DFT results

compound & space group & case & theory & remark & top zone-centre optical mode [cm^-1] \\
\hline
rhombohedral Sn$_{2}$O$_{3}$ & R$\bar{3}$ & (0001)-plane biaxial strain: -1.2% & DFT (LDA) & doubtful: it relaxed to a cell whose proportions differ from the given one's by over 8%; without LO-TO splitting & 628 \\
Mg4Hg2Te3S3 & P1 & - & DFT-PBEsol & without LO-TO splitting & 350 \\
rhombohedral RbKSe$_{6}$At$_{2}$ & R3 & - & DFT (r2SCAN) & without LO-TO splitting & 267 \\
cubic Cr$_{2}$MoFe & Fm$\bar{3}$m & in the unit cell of V$_{2}$MoFe & DFT (r2SCAN) & doubtful; without LO-TO splitting & 256 \\